Simulation summary

| crystal | system | functional | remark | ΔG‡ at 80 °C (maximum rise in G from the reactants or any prior minimum) [kJ mol⁻¹] | log10 of the Eyring rate constant per bond (s⁻¹) at 80 °C and 1 M etchant |
|---|---|---|---|---|---|
| aqueous cleavage of the Hf-O bond of Hf(OH)3-OTi(OH)3 (a cluster model of doped or mixed HfO2) by F⁻ | pathway with the entering group first bound to the metal, at 1 M etchant with 3 more explicit waters | ωB97M-V/SMD//B3LYP-D4 | this method missed its lab check; the change with temperature is unreliable; the metal has fewer neighbors than in many solids, so may react far more easily than its film; the metal may hold too few waters; ωB97M-V's barriers on metals are below measured ones; forms with a further bridge, which can be much lower, were left out | 64.2 | 3.4 |